First-principles data

formula & space group & functional & result \\
\hline
Mn2(SO4)3 & C2/c & r2SCAN+U & hole mass (at 9° from c) 5.9 m_e; hole mass (at 9° from the normal to the bc plane) 25 m_e; hole mass (along b) 27 m_e \\
Li3Ca2NbO6 & C2/m, #12 & r²SCAN & hole mass (at 9° from the normal to the ab plane) 1.5 m_e; hole mass (at 9° from a) 4.9 m_e; hole mass (along b) 4.9 m_e \\
Ag2GaCrO4 & P-3m1, #164 & r2SCAN+U & hole mass (in the ab plane) 2.3 m_e; hole mass (along c) 2.0 m_e \\
HgScPuO6 & P-31c, #163 & r²SCAN & hole mass (in the ab plane) 3.1 m_e; hole mass (along c) 2.4 m_e \\
Rb2NbI6 & C2/m, #12 & r2SCAN+rVV10 & hole mass (along b) 1.4 m_e \\
Ba2FeNbO6 & P-3m1, #164 & r2SCAN+U & hole mass (in the ab plane) 4.3 m_e; hole mass (along c) 3.4 m_e \\
K5AuF8 & I-4, #82 & r²SCAN & hole mass (along c) 38 m_e \\
BaCaAsCl & R3m & r2SCAN+rVV10 & hole mass (in the ab plane) 2.4 m_e; hole mass (along c) 4.5 m_e \\
CaYCuSe3 & P21/m & r²SCAN & hole mass (along b) 0.38 m_e; hole mass (at 19° from the normal to the bc plane) 12 m_e; hole mass (at 19° from c) 37 m_e \\
KHg2RuBr8 & P-1, #2 & r2SCAN+rVV10 & hole mass (at 2° from a) 0.99 m_e; hole mass (at 21° from [011]) 11 m_e; hole mass (at 4° from [01−1]) 25 m_e \\
MgSe2 & C2/m, #12 & r2SCAN+rVV10 & hole mass (along [10−1]) 0.11 m_e; hole mass (at 14° from [101]) 1.3 m_e; hole mass (along b) 1.6 m_e \\
(NH4)3Ga2(PO4)3 & C2/c, #15 & r²SCAN & hole mass (at 9° from a) 2.2 m_e; hole mass (along b) 5.8 m_e; hole mass (at 9° from the normal to the ab plane) 14 m_e \\
C6H16Cl4N4Pt & P21/c, #14 & r2SCAN+rVV10 & hole mass (along b) 4.4 m_e; hole mass (at 9° from c) 5.1 m_e; hole mass (at 9° from the normal to the bc plane) 9.4 m_e \\
C6H12Cl2GeSe2 & Cmc21, #36 & r2SCAN+rVV10 & hole mass (along a) 0.19 m_e; hole mass (along c) 16 m_e \\
C15H18N4O2 & P-1, #2 & r2SCAN+rVV10 & hole mass (at 8° from [011]) 31 m_e \\
RbCeTe4 & P4/nbm, #125 & r2SCAN+rVV10 & hole mass (in the ab plane) 1.2 m_e \\
Be2FeF6 & C2/c & r2SCAN+U & hole mass (along c) 14 m_e \\
K2Mg3SiAs4 & C222, #21 & r2SCAN+rVV10 & hole mass (along b) 0.42 m_e; hole mass (along a) 0.89 m_e; hole mass (along c) 1.6 m_e \\
CsH3 & Cmcm, #63 & r²SCAN & hole mass (along c) 0.79 m_e; hole mass (along a) 3.8 m_e; hole mass (along b) 6.5 m_e \\
goethite (FeO(OH)) & Pnma & r2SCAN+U & hole mass (along b) 0.71 m_e; hole mass (along a) 2.8 m_e; hole mass (along c) 4.1 m_e \\
CdZnSe2 & Pmn21, #31 & r2SCAN+rVV10 & hole mass (along a) 0.29 m_e; hole mass (along b) 1.7 m_e; hole mass (along c) 1.7 m_e \\
Cu2HgSiTe3S & Cm, #8 & r2SCAN+rVV10 & hole mass (at 5° from the normal to the bc plane) 0.14 m_e; hole mass (along b) 0.85 m_e; hole mass (at 5° from c) 1.6 m_e \\
Sc7Cl10 & C2/m & r²SCAN & hole mass (along b) 1.9 m_e \\
Nb3TeBr4Cl3 & P3m1, #156 & r2SCAN+rVV10 & hole mass (in the ab plane) 9.7 m_e; hole mass (along c) 8.1 m_e \\